DFT results

When Ca<sub>7</sub>BeZr<sub>12</sub>O<sub>32</sub> (Cm, monoclinic) is calculated with DFT-r2SCAN, the shear modulus μ is 42 GPa and the E is 112 GPa. We ran DFT-PBEsol on Ti<sub>3</sub>C<sub>2</sub>Sb (P6<sub>3</sub>/mmc, hexagonal) and found that its cell volume per atom is 12.9 Å^3/atom. When the Y<sub>2</sub>GeO<sub>5</sub>(20-1) surface (C2/c, monoclinic) (against: InP) is calculated with DFT-r2SCAN, the semilocal ionisation potential IP = E<sub>vac</sub> − E<sub>V</sub> is 6.86 eV and the semilocal EA is 2.16 eV. When the Zr<sub>3</sub>Pt<sub>4</sub>(10-10) surface (R-3, rhombohedral) is calculated with DFT-r2SCAN, the vacuum work function is 3.79 eV. When the Sr<sub>2</sub>SiS<sub>4</sub>(10-1) surface (P2<sub>1</sub>/m, monoclinic) is calculated with r2SCAN+rVV10, the ionization energy is 4.72 eV. When BiAsO<sub>4</sub> (I4<sub>1</sub>/amd, tetragonal) is calculated with DFT-r2SCAN, the bulk modulus is 122 GPa. We ran DFT-r2SCAN on Sr<sub>3</sub>Ru<sub>4</sub>Ge<sub>4</sub> (I-43m, cubic) and found that its magnetic moment is 0.00 Bohr magnetons per atom. When the Ba<sub>2</sub>PbO<sub>4</sub>(001) surface (Pbam, orthorhombic) is calculated with DFT-r2SCAN, the surface formation energy is 0.59 J m⁻². We ran DFT-r2SCAN on WMn<sub>16</sub>Rh<sub>15</sub>Si<sub>16</sub> (Cm, monoclinic) and found that its ΔE<sub>f</sub> is -0.67 eV per atom. When Y2Ge2O7 (P43212) is calculated with DFT-r2SCAN, the magnetic moment is 0.00 Bohr magnetons per atom. When Ag2SnSe2S (Cmc21) is calculated with a search for surface states (r2SCAN+rVV10), the calculated intrusion of empty surface bands into the bulk gap is 0.00 eV, the calculated extent of occupied surface states into the band gap is 0.00 eV and the calculated energy range of the band gap covered by surface states is 0.00 eV. When V5O9 (P-1) is measured, the band gap is 0.2 eV. We ran DFT-HSE06 on Magnéli phase V<sub>5</sub>O<sub>9</sub> and found that its calculated lowest direct bandgap is 1.57 eV, its crystal density is 4.67 g/cm^3 and its formation energy ΔE<sub>cp</sub> relative to the most competing phases is 12 meV per atom. We ran r2SCANh on HgAl2Se4 (Fd-3m) and found that its calculated band-gap energy is 1.48 eV. We ran HSEsol on Cd<sub>8</sub>Zn<sub>7</sub>BeTe<sub>12</sub>Se<sub>4</sub> (P1, triclinic) and found that its ΔE<sub>f</sub> is -0.60 eV per atom. When the (102) surface of AgInTe2 (I-42d) is calculated with r2SCAN+rVV10, the surface formation energy is 0.42 J m⁻². When Mg<sub>3</sub>NiO<sub>4</sub> (I4/mmm, tetragonal) is calculated with r2SCAN+U, the magnetic moment is 0.00 Bohr magnetons per atom. When HgCdTe2 (I-42d) is calculated with the study of doping limits (r2SCAN, against HSE06's band edges), the n-type doping limit (E<sub>CBM</sub> − E<sub>F</sub>) is -0.44 eV and the p-type Fermi level limit above E<sub>v</sub> is -0.25 eV. When HfCo<sub>4</sub>Ge<sub>2</sub> (P4<sub>2</sub>/mnm, tetragonal) is calculated with DFT-r2SCAN, the crystal density is 10.01 g/cm^3, the formation energy ΔE<sub>cp</sub> relative to the most competing phases is 75 meV per atom, the E<sub>coh</sub> per atom is 4.96 eV per atom and the DOS(E<sub>F</sub>) is 0.57 per eV per atom. When TlP5 (Pmc21) is calculated with DFT-r2SCAN, the magnetic moment is 0.00 Bohr magnetons per atom. We ran HSE06 with spin-orbit coupling where it matters, averaged at 300 K, over all directions on Dy2TeS2 (Immm) (remark: without spin-orbit coupling) and found that its average hole effective mass (HSE06) is 0.55 m_0. When interstitial C in BiIn2Te3 (Immm) is calculated with r2SCAN+rVV10, the E<sub>b</sub> of one added C atom is -3.19 eV, the relaxation volume Ω<sub>rel</sub> of an interstitial carbon atom is 7.1 Å³ and the M<sub>tot</sub>(host cell + one C atom) − M<sub>tot</sub>(host cell) is 0.00 μB. We ran revTPSS on N<sub>i</sub> in Nd<sub>3</sub>Zn<sub>4</sub>Si<sub>4</sub> (Immm, orthorhombic) (remark: 4f moments left out) and found that its M<sub>tot</sub>(host cell + one N atom) − M<sub>tot</sub>(host cell) is 0.00 μB. We ran DFT-r2SCAN on LaRuSiN (P4/nmm, tetragonal) and found that its shear modulus μ is 36 GPa and its E is 93 GPa. We ran DFT-r2SCAN on Nb<sub>2</sub>Tc (I4/mmm, tetragonal) and found that its crystal density is 9.41 g/cm^3, its formation energy ΔE<sub>cp</sub> relative to the most competing phases is -11 meV per atom, its E<sub>coh</sub> per atom is 6.69 eV per atom and its DOS(E<sub>F</sub>) is 0.41 per eV per atom. When Li<sub>2</sub>Se<sub>2</sub> (P-1, triclinic) is calculated with DFT-HSE06, the calculated band-gap energy is 1.62 eV. We ran r2SCAN+U on the CoO<sub>2</sub>(10-1) surface (C2/m, monoclinic) and found that its ΔE_H* (anion site) is -2.60 eV. We ran DFT-r2SCAN on Va<sub>Zr</sub>[0] in half-Heusler ZrPdSn and found that its change in total supercell magnetisation on introducing a vacancy is 0.00 μB. When Ga<sub>7</sub>SbSe<sub>20</sub> (Cm, monoclinic) is calculated with rev-vdW-DF2, the ΔE<sub>f</sub> is -0.33 eV per atom. We ran r2SCAN, against HSE06's band edges on interstitial H in In4GeS4 (Pa-3) and found that its formation energy of H_i⁺ at the VBM is -0.32 eV. We ran r2SCAN+rVV10 on RbSbF<sub>5</sub> (P1, triclinic) and found that its crystal density is 4.19 g/cm^3, its formation energy ΔE<sub>cp</sub> relative to the most competing phases is 33 meV per atom and its E<sub>coh</sub> per atom is 3.92 eV per atom. We ran DFT-r2SCAN on the V<sub>2</sub>Mo<sub>13</sub>(113) surface (P-1, triclinic) and found that its surface formation energy is 3.06 J m⁻². We ran r2SCANh on In<sub>7</sub>Ga<sub>25</sub>N<sub>32</sub> (P-43m, cubic) (no spin) and found that its ΔE<sub>f</sub> is -0.50 eV per atom.